Simulation summary

| Compound | Space group | Case | Method | Remark | Result |
|---|---|---|---|---|---|
| oxygen vacancy in 3:1:2 amorphous In-Ga-Zn oxide (In:Ga:Zn cation ratio) | - | average over sites | HSE06 (relaxed in HSE06) | a learned potential made the glass; probably too shallow; leaves out levels buried in the valence band, so may be too shallow; some of its traps are shallow in r2SCAN, and may ionise in a larger cell | filled Kohn-Sham defect level relative to the conduction band minimum, charge 0 -1.11 eV |
| RuAl(110) + 1.0 N/nm² (adsorbed on the bare surface) | - | reaction NH3(g) → N(surface) + 3/2 H2(g), in-plane supercell area: 1.00 nm2 | rev-vdW-DF2//r2SCAN+rVV10 | r2SCAN+rVV10 missed its lab check; r2SCAN+rVV10's magnetism here may be an artefact | average reaction energy from zero to this coverage -0.02 eV |
| InGaZnO₄ in the amorphous phase | - | O atom (bonded to 3 In; 2.80 Å from the defect) at an O vacancy holding one H (charge +1; as H on metal; the missing O was bonded to 2 In and 1 Ga; nearest metals Ga at 1.9 Å, In at 2.1 Å, In at 2.7 Å, In at 3.5 Å and In at 3.6 Å) | HSE06 on r2SCAN geometries | such values missed their lab check; a learned potential made the glass | ¹⁷O quadrupolar coupling constant C_Q 5.56 MHz |
| polar orthorhombic (Pca21) Hf0.5Zr0.5O2 with Gd on 6.25% of the cation sites and compensating vacancies on 1.56% of the O sites | - | (001) film at -2% biaxial strain, one quasi-random Hf15Zr15Gd2O63 cell, uniform polarization reversal through the tetragonal structure | DFT-LDA | the same calculation in r2SCAN+rVV10 missed its lab check; real films switch at far lower fields | Ec,int from the path's maximum slope, forward direction 9.0 MV/cm; homogeneous-switching coercive field from the path's steepest slope, backward 7.4 MV/cm |
| Br-atom loss on electron ionization of gaseous PdBr₂ (products: PdBr⁺ + Br + 2 e⁻) | - | - | CCSD(T)//ωB97X-D3(BJ) | not checked against measurements; includes a large, rough spin-orbit shift | thermochemical threshold at 0 K 11.21 eV |
| alpha-gallium sesquioxide | No. 167 | B_Ga | r²SCAN | this charge state isn't settled | nearest-neighbour distance dNN of B (neighbour: O), charge +4 1.39 Å; displacement of B from the lattice site in charge state +4 0.94 Å; nearest-neighbour distance dNN of B (neighbour: O), charge +3 1.43 Å; displacement of B from the lattice site in charge state +3 0.83 Å; nearest-neighbour distance dNN of B (neighbour: O), charge +1 1.41 Å; displacement of B from the lattice site in charge state +1 0.78 Å |
| polar orthorhombic (Pca21) Hf0.5Zr0.5O2 with V on 12.5% of the cation sites and compensating vacancies on 3.12% of the cation sites | - | stress-free, one quasi-random Zr14Hf13V4O64 cell, single domain, axis 1 the long one and 3 along the polarization as counted from fluorite | r2SCAN+rVV10 | - | frozen-ion piezoelectric constant e33 0.50 C m⁻²; internal-strain term of e33 -3.15 C m⁻²; clamped-ion elastic stiffness C33 431 GPa |
| *CH₂CH(CH)O + *O → *CHCH(CH)O + *OH on Ir(211) | - | - | r2SCAN+rVV10//rev-vdW-DF2 | the same calculation in rev-vdW-DF2 missed its lab check | ETS − EIS, with the reactants adsorbed separately as the initial state 1.69 eV |
| monoclinic hafnium(IV) oxide | No. 14 | C_Hf, under the most favourable growth conditions for the dopant, Δμ_C = -1.89 eV and Δμ_Hf = -9.21 eV relative to the elemental phases | r2SCAN with HSE06 band edges | an unsure finite-size correction; not checked against measurements | formation energy (charge -4, Fermi level at VBM) 20.07 eV |
| magnesium aluminium oxide spinel | - | In_Mg | r²SCAN | - | nearest-neighbour distance dNN of In (neighbour: O), charge +1 2.01 Å; displacement of In from the lattice site in charge state +1 0.00 Å; nearest-neighbour distance dNN of In (neighbour: O), charge 0 2.08 Å; displacement of In from the lattice site in charge state 0 0.00 Å |
| free-standing (101) slab of polar orthorhombic (Pca21) Hf₀.₅Zr₀.₅O₂ with 6 cation layers | - | polarization along the c axis, alternating Hf/Zr layers, OH⁻ added to the positive side and H⁺ to the negative side, 1 of each per 37 Å² surface cell | r2SCAN+rVV10 | not checked against measurements | surface energy (mean of both faces, relative to the crystal and free H2O at 0 K) 1.47 J/m2; formation energy relative to monoclinic P21/c bulk and gas-phase H₂O at 0 K 600.1 meV per cation; bulk energy difference ΔE, parent phase minus monoclinic (P21/c) phase 38.7 meV per cation; H₂O adsorption energy per pair of charges placed on the faces, relative to the clean slab (negative if exothermic) -3.115 eV |
| hydrogenated amorphous SiC with 42 atomic percent hydrogen (simulated as Si₄₀C₄₄H₆₀) | - | reaction Si-H + H2O → Si-OH + H2 of one molecule with one Si-H bond, attack at Si bearing 1 H and 3 C, leaving H attached to 1 Si, at one 1.49 Å bond selected for a low-energy product | r2SCAN on r2SCAN+rVV10 geometries | not checked against measurements; the glass is a bond-switching model | insertion energy of the intact molecule from the gas phase to a site beside the bond in the empty glass -0.23 eV |
| pair of neutral P and Xe atoms in vacuum | - | lowest electronic state found, relative to the separated-atom limit | scalar-relativistic r2SCAN | not checked against measurements | interatomic potential at 1.2 Å 77.12 eV; interatomic potential at 1.3 Å 53.64 eV; interatomic potential at 1.4 Å 36.93 eV; interatomic potential at 1.5 Å 25.24 eV; interatomic potential at 1.6 Å 17.18 eV; interatomic potential at 1.8 Å 8.002 eV |
| AlN glass | - | one N2 molecule, energetically preferred site in one glass model, centered 2.19 Å from the nearest atom of the unperturbed network, closest approach N–N at 2.27 Å | PBE0-D3(BJ) on r2SCAN+rVV10 geometries | not checked against measurements; a learned potential made the glass; for the intact gas, which may also react with the glass; the gas is partly an ion, which semilocal DFT favours | E(host + dissolved gas) − E(host) − E(free gas) 3.01 eV |
| amorphous 2:3:1 indium-gallium-zinc oxide | - | O atom (neighbours Ga at 1.87 Å (which has 4 O), Ga at 1.96 Å (4 O), In at 2.18 Å (5 O); 2.03 Å from the defect) at an O vacancy holding one H (charge +1; as H on metal; the missing O was bonded to 1 In, 2 Ga and 1 Zn; nearest metals Ga at 2.0 Å, Ga at 2.2 Å, Zn at 2.2 Å, In at 2.6 Å and Ga at 2.9 Å) | LAK on r2SCAN geometries | such values missed their lab check; a learned potential made the glass; includes a lasting rearrangement of the glass | ¹⁷O quadrupolar coupling constant C_Q 5.61 MHz; ηQ 0.26 |
| diamond-cubic germanium | - | Au_Ge | DD-RSH-CAM | a further charge may be stable; this method missed its lab check | lowest charge state that is stable -1 e |
| HBr(ads) on β-Si₃N₄(0001), surface termination 6.0 NH₂/nm² + 6.0 NH/nm² | - | 0.67 intact molecules per nm² | RPA+rSE@PBEsol//r2SCAN+rVV10 | not checked against measurements; at best metastable, as a reacted form is lower in r2SCAN+rVV10 | adsorbate binding energy Eb (more negative = stronger binding) -0.18 eV |
| nickel monoboride | No. 63 | - | RPBE | not checked against measurements | Sharvin conductance per unit area through the (111) plane 0.649 ×10¹⁵ S/m²; direction-averaged specific Sharvin conductance 0.664 ×10¹⁵ S/m² |
| (2×1)-reconstructed Si(100) carrying one F on every dimer atom | - | etch step (*Ge)(*Si)SiF2 + F(g) → (*Si)SiF3 + *Ge• (F• breaking the Si-Ge back bond, from the Si side; once the site has reacted with 1 F2; Ge in place of one of the site's Si neighbours), in-plane supercell area: 1.18 nm2 | rev-vdW-DF2//r2SCAN+rVV10 | not checked against measurements; the path was followed in a higher electronic state | E(product) − E(separated reactants) -4.33 eV |
| polar orthorhombic (Pca21) ZrO2 with Ti on 12.5% of the cation sites | - | (111) film at +2% biaxial strain, one quasi-random Zr28Ti4O64 cell, single domain, axis 1 the long one and 3 along the polarization as counted from fluorite | GGA-PBEsol | not checked against measurements | elastic constant C11 199 GPa; elastic constant C22 327 GPa; elastic constant C33 332 GPa; elastic constant C23 97 GPa; elastic constant C13 41 GPa; elastic constant C12 64 GPa |
| SiH₂F₂_ads on molybdenum (321) | - | - | optB88-vdW//rev-vdW-DF2 | the same calculation in rev-vdW-DF2 missed its lab check; some starts fell apart, so it may be short-lived | adsorption energy ΔE_ads (exothermic negative) -1.91 eV; formation energy referenced to gas-phase HF, SiH₄ and H₂ -4.50 eV |
| the gas-phase dissociative ionization e⁻ + ReBr4 → ReBr3⁺ + Br + 2 e⁻ | - | - | B2GP-PLYP-D3(BJ)//ωB97X-D3(BJ) | not checked against measurements | thermochemical threshold at 0 K 10.72 eV |
| dissociation of PdH₂ into PdH and H in the gas phase | - | - | PBE0-D3(BJ)//ωB97X-D3(BJ) | not checked against measurements; a species has a lower, rearranged form | bond dissociation energy D_0 1.12 eV |
| Ni(PF₃) adspecies on the Si termination of NiSi₂(111) | - | - | rev-vdW-DF2 | this method missed its lab check | E_f (vs. Ni(s), HF(g), PH₃(g), H₂(g)) -3.04 eV |